Calculated properties

Calculations on rubidium niobium chloride (RbNbCl6) (space group C2/m, monoclinic) with PET-OMat-S (machine-learned potential) yield a formation energy per atom of -1.67 eV per atom.
Calculations on Zr2Ta2NbFe (space group C2/m) with r²SCAN yield a formation energy per atom of -0.02 eV per atom.
Calculations on Ba2Hg2PBiO (space group Cm) with LDA (remark: doubtful: it includes the strain energy of another functional's geometry) yield a formation energy per atom of -1.11 eV per atom.
With HSE06, we obtain for TaW7 intermetallic (space group P4/mmm, tetragonal) (remark: doubtful: it includes the strain energy of another functional's geometry) a formation energy per atom of -0.06 eV per atom.
Calculations on C4H10Se (space group P1, triclinic) with PET-OMat-S+D3(BJ) (machine-learned potential) yield a formation energy per atom of -0.18 eV per atom.
With PET-OMat-S (machine-learned potential), we obtain for NbMo2Pt2Al6 intermetallic (space group Cm, monoclinic) a formation energy per atom of -0.36 eV per atom.
With PBEsol, we obtain for cesium rhodium fluoride (Cs3RhF6) (space group R-3, rhombohedral) a formation energy per atom of -2.33 eV per atom.
Calculations on SeO2 (space group Fm-3m, cubic) with RPA@r²SCAN (remark: doubtful: it includes the strain energy of another functional's geometry) yield a formation energy per atom of 0.09 eV per atom. Experiment gives SeO2 (P42/mbc) a formation enthalpy of -225.39 kJ/mol (298.15 K, weighted mean of three determinations, combustion calorimetry).
Calculations on WBO4 (space group I-4, tetragonal) with PBEsol yield a formation energy per atom of -1.95 eV per atom.
Calculations on NbWMn2 intermetallic (space group Fm-3m, cubic) with optB86b-vdW yield a formation energy per atom of -0.03 eV per atom.
Calculations on Li2InGaSe2Te2 (space group P1, triclinic) with PET-OMAD-S (machine-learned potential) yield a formation energy per atom of -0.68 eV per atom.
Calculations on SnTl2GeP4 (space group Fmm2, orthorhombic) with rMS-RPBEl yield a formation energy per atom of 0.20 eV per atom.